First-principles data

- zirconium(IV) chloride (ZrCl4) (#18): r²SCAN+rVV10 density 2.88 g/cm³, energy above competing phases 31 meV/atom, cohesive energy 4.38 eV/atom [measured: ZrCl4 (P2/c): density = 2.8 g/cm³ (298 K), cohesive energy = 4.28 eV per atom (heats of formation)]
- Bi5Ga2O12 (#12): DFT (r2SCAN) density 8.91 g/cm³, energy above competing phases 61 meV/atom, cohesive energy 4.05 eV/atom, states at Fermi level 0.33 per eV per atom
- CdP2H (P2/c): DFT (r2SCAN) density 3.53 g/cm³, cohesive energy 2.66 eV/atom
- Cu5GaO23RuV6 (#4): r²SCAN+U+rVV10 density 4.82 g/cm³, energy above competing phases 143 meV/atom
- In4SeTe3 (#13): r²SCAN+rVV10 density 6.73 g/cm³, energy above competing phases 68 meV/atom, cohesive energy 3.02 eV/atom, states at Fermi level 0.46 per eV per atom
- lead monoxide (PbO) (#39): r²SCAN+rVV10 density 9.72 g/cm³, energy above competing phases 17 meV/atom, cohesive energy 4.23 eV/atom [measured: PbO (phase not stated): density = 9.53 g/cm³ (specific gravity; yellow lead oxide, sold as litharge), cohesive energy = 662 kJ/mol (heats of formation)]
- TlRh2O4 (P21/m): DFT (r2SCAN) density 7.56 g/cm³, energy above competing phases 13 meV/atom, cohesive energy 4.37 eV/atom, states at Fermi level 0.43 per eV per atom
- Be2Li6O5 (#2): DFT (r2SCAN) density 2.14 g/cm³, cohesive energy 4.69 eV/atom
- C2Nb2Sc (#166): DFT (r2SCAN) density 6.24 g/cm³, cohesive energy 7.08 eV/atom, states at Fermi level 0.543 per eV per atom
- AgO2Y (#141): DFT (r2SCAN) density 5.91 g/cm³, cohesive energy 5.55 eV/atom
- C2NScZr2 (#164): DFT (r2SCAN) density 5.79 g/cm³, cohesive energy 7.15 eV/atom, states at Fermi level 0.088 per eV per atom
- Ba4Cu5La2O14Ta (#127): DFT (r2SCAN) density 6.90 g/cm³, energy above competing phases 0 meV/atom, cohesive energy 5.60 eV/atom, states at Fermi level 0.11 per eV per atom
- MgV2O6 (R-3): DFT (r2SCAN) density 3.44 g/cm³, energy above competing phases 73 meV/atom, cohesive energy 5.72 eV/atom
- MgNbO6W (#18): r²SCAN+U density 6.49 g/cm³, energy above competing phases 20 meV/atom
- AgIrLa2 (#11): DFT (r2SCAN) density 9.01 g/cm³, energy above competing phases 28 meV/atom, cohesive energy 5.05 eV/atom, states at Fermi level 0.72 per eV per atom
- AgRhS2 (#166): r²SCAN+rVV10 density 5.99 g/cm³, energy above competing phases -5 meV/atom, cohesive energy 4.24 eV/atom